1. orthorhombic Si3CGe2 [C2221, orthorhombic], neutral Si vacancy defect (VSi) (next to 1 C), supercell size: 24 atoms, reference: pure elements: vdW-DF3-opt2 (remark: doubtful: it includes the strain energy of another functional's geometry) E_f 2.12 eV
2. monoclinic Ta2PdS6 (tantalum palladium sulfide) [C2/m, monoclinic], Ge incorporated on the S sublattice (GeS) (site 3 of 3), 1/18 substitution: r²SCAN-L (remark: doubtful: it includes the strain energy of another functional's geometry) energy of substitution 2.56 eV
3. rhombohedral Y8C3NS4 [R-3m, rhombohedral], neutral S vacancy defect (VS) (site 2 of 2), supercell size: 32 atoms, reference: pure elements: PBEsol E_f 4.59 eV
4. trigonal TaSn2S3Se3 [P3m1, trigonal]: HSE06+D3(BJ) ΔEf -0.65 eV atom⁻¹
5. Hf2Zr2S5Te3, P incorporated on the S sublattice (PS) (site 3 of 5) in a sheet, 1/15 substitution: r²SCAN density of states within about 0.4 eV of the Fermi energy 0.105 states/eV per atom
6. hexagonal intermetallic CrNi3 [P63/mmc, hexagonal], neutral Ni vacancy defect (VNi), 24-atom host supercell: r²SCAN density of states within about 0.4 eV of the Fermi energy 1.328 states/eV per atom, spin polarisation of the electronic states near the Fermi level -1.20 %, total spin magnetic moment of the cell 0.239 μ_B, highest spin moment of any atom 2.757 μ_B
7. tetragonal TiTaGe (titanium tantalum germanide) [I4/mmm, tetragonal]: PBEsol density of states within about 0.4 eV of the Fermi energy 0.614 states/eV per atom
8. Ba6Mg2In [Fmmm]: PBEsol bulk modulus K 14 GPa
9. rhombohedral Co2TiSnO6 (cobalt titanium tin oxide) [R3, rhombohedral]: r²SCAN volume per atom 10.8 A^3/atom
10. tetragonal intermetallic Mg2LaZn4 [I4/mmm, tetragonal]: SevenNet-l3i5 (machine-learned potential) lowest zone-centre optic mode frequency (negative when imaginary) 39.10 1/cm
11. Na2TaBiO6 [R3], Cd substituting for Na (site 2 of 2), 1 in 8: PET-MAD-S 1.6 (machine-learned potential) energy of substitution 0.94 eV
12. BiIn3Sb2Te9 [Cm]: HSE06+D3(BJ) theoretical VBM–CBM gap 0.39 eV
13. hexagonal HoH3O3, (0001) surface plane, t_film = 3.5 Å: HSE06 CBM depth below vacuum 1.11 eV
14. orthorhombic Y3As2PO12 [C222, orthorhombic]: PBEsol electron effective mass 0.77 m₀
15. trigonal intermetallic Sc3Ru2Ir [P-3m1, trigonal], (10-10) surface plane, t_film = 3.9 Å: MS-PBEl (remark: doubtful: it includes the strain energy of another functional's geometry) E_surf 1.98 J m⁻²
16. monoclinic In2SeS [P2/m, monoclinic]: PBEsol (remark: without LO-TO splitting) highest optical phonon frequency at Γ 300 1/cm
17. tetragonal intermetallic RuCuAl3 [I4mm, tetragonal], (110) surface plane, t_film = 4.4 Å: MVS work function φ 4.57 eV
18. monoclinic Cd5STe4 [Cm, monoclinic], Se incorporated on the Te sublattice (SeTe) (site 4 of 4), 1/12 substitution: PBEsol+D3(BJ) energy of substitution -0.51 eV
19. Cu6InO8 [I4/mmm], P substituting for O, 1 in 16: r²SCAN lattice parameter a 6.539 Å, lattice parameter c 9.287 Å, avg. dopant–NN distance (3 neighbors) 2.123 Å, change in cell volume per atom 4.334 %
20. MnPt2Ni9 [P-3m1], (0001) surface, 6.2 Å film: PBEsol (remark: doubtful) spin polarisation of the electronic states near the Fermi level -57.07 %
21. tetragonal intermetallic Sr3Au2Sn [P4/mmm, tetragonal], (110) surface plane, t_film = 10.7 Å: PBEsol mean distance to the closest neighbouring atom 3.165 Å, film thickness measured between the outermost atomic centers 8.209 Å, min. internuclear distance 3.060 Å
22. monoclinic intermetallic Mg3HfNi8 [Cm, monoclinic], neutral Ni antisite on the Mg site (NiMg) (next to 3 Hf, 1 Mg and 12 Ni), supercell size: 36 atoms, reference: pure elements: r²SCAN E_f 0.63 eV
23. orthorhombic WTi2VO8 (tungsten titanium vanadium oxide) [Cmmm, orthorhombic]: r²SCAN+D3(BJ) (remark: not the ground state) magnetization M 0.25 μB/atom
24. Hf3ZrSe3Te5 [P3m1], I substituting for Te (site 1 of 5), 1 in 20: r²SCAN density of states within about 0.4 eV of the Fermi energy 0.242 states/eV per atom